DFT results

Mo thermal ALD on Mo(110) (precursor: Mo(allyl)Cp(CO)2, reactant: H₂O₂), doses: 10 Pa for 2 s then 100 Pa for 10 s, with 5 s purges
functional: a mean-field microkinetic model on rev-vdW-DF2 (worse than guessing on published processes)
remark: this model missed its lab check; the precursor already loosens a ligand as it lands; the model has no sink for the precursor's carbon, so any that stays limits growth; saturation is unsure, as dense layers rebuild the surface; self-limited growth
net Mo deposition per ALD cycle at 400 °C: 1.4 atoms/nm²

amorphous Al₂O₃ surface bearing 7.2 OH groups per nm², reaction [C11H19O2]* + MoO2Cl2 → Cl* + [C11H19O2]MoO2Cl* at a full inhibitor layer of 2,2,6,6-tetramethyl-3,5-heptanedione (enol) (bound by Hthd + OH* → C11H19O2* + H2O; 1.8 per nm²), less one molecule per cell,, surface cell area 1.11 nm²
functional: rev-vdW-DF2//r2SCAN+rVV10
remark: not checked against measurements; one patch of a glass that a learned potential made; the slab has a lower form
ΔE_TS (vs. separated reactants): -0.09 eV
E_a from the adsorbed state: 1.37 eV

polar orthorhombic (Pca21) Hf₀.₅Zr₀.₅O₂ with Al on 6.25% of the cation sites and compensating vacancies on 1.56% of the O sites, film orientation (001), biaxial strain +2%, one Hf₁₅Zr₁₅Al₂O₆₃ SQS, switching path: uniform, via tetragonal
functional: HSE06 on r2SCAN+rVV10 geometries
remark: not checked against measurements; the path passes a structure below both polar states; the tetragonal structure is distorted
polarisation switching barrier: 25.4 meV per formula unit

gaseous V(O)H3, name: trihydridooxovanadium
functional: binary-encounter-Bethe (BEB) theory on Hartree-Fock orbitals with an ωB97M-V threshold
remark: not checked against measurements; Hartree-Fock's electronic state may differ from DFT's
total ionization cross section at an incident electron energy of 12 eV: 0.000418 Å²
total ionization cross section at an incident electron energy of 15 eV: 0.565 Å²
total ionization cross section at an incident electron energy of 20 eV: 2.03 Å²
total ionization cross section at an incident electron energy of 30 eV: 3.97 Å²
total ionization cross section at an incident electron energy of 50 eV: 5.52 Å²
total ionization cross section at an incident electron energy of 70 eV: 5.93 Å²

gas-phase reaction WO(NH2)4 → WO(NH2)3 + NH2
functional: PBE0-D3(BJ)
W-L bond length in the reactant (L = leaving ligand, bound through N): 1.984 angstrom
summed Wiberg-Mayer bond order to the departing ligand: 0.86
relaxed force constant of the cleaved bond, before cleavage: 323 N/m
q_Bader(leaving ligand) in the reactant: -0.53 e
D_e to unrelaxed fragments: 405 kJ/mol

aqueous cleavage of the Si-O bond of SiF2-O in the ring SiF2O(SiH2O)3 (a cluster model of SiO2) by HF, 1 M etchant, 3 more waters treated explicitly, associative channel
functional: LC-ωPBE-D3(BJ)/SMD//B3LYP-D4
remark: this method missed its lab check
G(INT4, adduct) − G(separated reactants) at 25 °C: 29.8 kJ/mol
G(TS4) − G(separated reactants) for Si-O cleavage at 25 °C: 42.2 kJ/mol
Gibbs free energy of the product complex relative to the separated reactants at 25 °C: 27.0 kJ/mol

hydrogen-terminated silicon (100)-(2×1) with one hydrogen atom at each end of every dimer, band of the symmetric C-H stretch of CH3 bonded to C (3 modes per cell) at the reacting site after the step Si-H* + Hf(NEtMe)4 → Si-Hf(NEtMe)3* + HNEtMe, 1.2 nm² surface cell
functional: DFT-PBEsol
remark: the product may have lower forms
average length of the stretching bonds: 1.103 angstrom

a free-standing (100) film of 5 cation layers cut from cubic (fluorite, Fm-3m) CeO2, bare
functional: r2SCAN on r2SCAN+rVV10 geometries
remark: not checked against measurements
surface energy σ (mean of both faces): 1.66 J m⁻²
energy relative to the bulk cubic (fluorite, Fm-3m) phase: 611.5 meV per cation
magnitude of the vacuum-level offset between the two faces: 0.01 eV

amorphous In-Ga-Zn-O (In:Ga:Zn = 5:1:6), O atom (neighbours Zn at 1.96 Å (which has 4 O), Zn at 1.99 Å (5 O), Zn at 2.07 Å (4 O), In at 2.18 Å (5 O)), defect-free, melt-quenched sample 4
functional: HSE06 ΔSCF on r2SCAN geometries
remark: not checked against measurements; a learned potential made the glass
O 1s core-level binding energy shift relative to the O average in the defect-free film: -0.05 eV

5-layer MoS₂ with AbA BaB AcA BaB AbA stacking, stacking order: bottom → top, anions: uppercase
functional: optB86b-vdW
remark: not checked against measurements
interplanar spacing across the van der Waals gap between layers 1 and 2 from the bottom: 3.060 angstrom
interplanar spacing across the van der Waals gap between layers 2 and 3 from the bottom: 3.038 angstrom
interplanar spacing across the van der Waals gap between layers 3 and 4 from the bottom: 3.038 angstrom
interplanar spacing across the van der Waals gap between layers 4 and 5 from the bottom: 3.060 angstrom

gaseous Mo(PF3)5, name: pentakis(trifluorophosphine)molybdenum
functional: B2GP-PLYP-D3(BJ)//ωB97X-D3(BJ)
remark: not checked against measurements
ionization energy without geometry relaxation: 9.36 eV
adiabatic ionization energy: 8.64 eV
vertical first electron affinity: 2.31 eV
adiabatic electron affinity (AEA): 2.74 eV
negative-ion vertical detachment energy: 3.30 eV

diffusion of the interstitial O along the Σ3 (111)[1-10] symmetric tilt grain boundary in CsCl-type RuAl
functional: DFT-PBEsol
remark: not checked against measurements
migration activation energy E_a,m parallel to [1-10]: 1.30 eV
migration activation energy E_a,m parallel to [11-2]: 1.30 eV
lowest activation energy for migration along the boundary minus that in the bulk: -0.08 eV
migration barrier in the easiest direction minus the bulk's, plus the segregation energy: -0.97 eV

fluorinated wurtzite ZnO(0001), with 5.6 bridging F per nm², etch step *ZnF + HF(g) → *ZnF-F + H (on 1 O) (HF splitting its H-F bond), initial O–Zn bond lengths of 1.93, 1.93, 1.93 and 1.98 Å for one O at the site, 1.08 nm² cell
functional: rev-vdW-DF2//r2SCAN+rVV10
remark: not checked against measurements; the polar slab has an unscreened field
E_ads of the reactant (negative if bound): -0.90 eV
product energy relative to the separated reactants: -0.14 eV

the gas-phase dissociation IrO2F2 → IrO2F + F
functional: CCSD(T)//ωB97X-D3(BJ)
remark: not checked against measurements; some of this molecule's thresholds have a large triples correction
D_0: 1.88 eV

Ti₆O in P-31m, relaxed using the r2SCAN functional
functional: PBEsol + Boltzmann transport with a constant relaxation time
remark: the same calculation in r2SCAN missed its lab check on Hall coefficients for a constant mean free path; the mean Hall coefficient's sign depends on the scattering that is assumed; so anisotropic that a polycrystal's value can lie far from the mean
low-field ordinary Hall constant at 295 K for a field applied along the a direction (positive if hole-like): -1.83 ×10⁻¹⁰ m³/C
initial slope dρ_H/dB of the ordinary Hall resistivity at 295 K for B ∥ c (negative if electron-like): -0.532 ×10⁻¹⁰ m³/C
direction-averaged ordinary low-field Hall coefficient R_H at 295 K (negative for electrons): -1.40 ×10⁻¹⁰ m³/C

the reaction SiC* → C* + Si* on Si-terminated MnP-type RhSi(011) (axes b < a < c)
functional: rev-vdW-DF2
length of the breaking C-Si bond in the transition state: 2.50 angstrom
transition-state imaginary-mode wavenumber with immobile slab atoms, sign dropped: 106 cm-1
net Bader charge of the adsorbate at the transition state: -1.19 e
zero-point energy correction to the forward activation energy: -0.03 eV

V_O defect in the interface region of a-Al₂O₃ on a-InGaZnO₄, 2.4 Å into the amorphous InGaZnO4 from interface 1, total charge +2, reaction: H in the O vacancy + H on a nearby anion → the vacancy + H2
functional: r2SCAN + harmonic transition-state theory
remark: one path at one site in one model; the reactants have a lower arrangement; only H's modes are counted, with one too many at the saddle; no tunnelling; not checked against measurements
forward kinetic isotope effect, k_H/k_D, at 125 °C: 2.0
forward kinetic isotope effect, k_H/k_D, at 400 °C: 1.4

InGaZnO₄ (amorphous, quench rate = 3 K/ps), In atom (with a share of the trapped electrons; neighbours O at 2.19, 2.31, 2.32 and 2.33 Å; nearest metal In at 2.95 Å; 4.58 Å from the defect) at interstitial H (charge -1; as a hydroxyl; nearest metals In at 2.5 Å, Zn at 2.6 Å, In at 2.6 Å, Ga at 2.8 Å and Zn at 2.8 Å)
functional: LAK on r2SCAN geometries
remark: such values missed their lab check, which had only other elements; a learned potential made the glass; it may ionize in a larger cell; metals trap two of the electrons, and in HSE06 such forms are almost never as stable as charge +1; the sign means little, as η is near 1
¹¹⁵In NQCC (C_Q): 335 MHz
η_Q: 0.96

polar Pca2₁ ZrO₂ with cation-site La and anion-site F fractions of 3.12% and 1.56% respectively, cell relaxed to zero stress, single Zr₃₁LaO₆₃F SQS, lowest-energy polarization inversion path found with no imposed uniformity, 32 f.u.
functional: HSE06 on r2SCAN+rVV10 geometries
calculated bandgap energy (at the transition state): 5.79 eV

the gas-phase dissociative electron attachment e⁻ + InH2Cl → InH2⁻ + Cl
functional: CCSD(T)//ωB97X-D3(BJ)
remark: not checked against measurements
0 K thermochemical threshold energy: 2.78 eV

gaseous Si2F6, name: hexafluorodisilane
functional: ωB97M-V//ωB97X-D3(BJ)
cation relaxation energy (E_relaxed − E_neutral geometry): -1.36 eV

amorphous In-Ga-Zn-O (In:Ga:Zn = 5:1:3), O atom (bonded to 3 In; 3.19 Å from the defect) at interstitial H (charge +1; as a hydroxyl; nearest metals Zn at 2.4 Å, In at 2.6 Å, Ga at 2.6 Å, In at 2.8 Å and In at 3.1 Å)
functional: HSE06 on r2SCAN geometries
remark: such values missed their lab check; a learned potential made the glass
C_Q (e²qQ/h) of ¹⁷O: 4.72 MHz

dissociation of adsorbed CH₃NH into adsorbed CH₃N and H on Ru(10-11)
functional: RPBE//rev-vdW-DF2
remark: not checked against measurements
ΔE of reaction with adsorbates at infinite separation: -0.74 eV

OH-terminated α-cristobalite SiO₂(101) with 4.9 single Si-OH groups per nm², band of the C-C stretch of CH bonded to two C and Hf (the higher in wavenumber of 2 such; 2 modes per cell) at the reacting site after the step O-Hf(C5H5)(NMe2)2* → O-HfH(C5H5)(NMe2)* + MeN=CH2 (earlier: HfCp(NMe2)3 binds at O-H and loses NMe2 as HNMe2), 1.6 nm² surface cell
functional: rev-vdW-DF2
remark: not checked against measurements; the product may have lower forms
IR intensity per cell with the field normal to the surface: 0.2 km/mol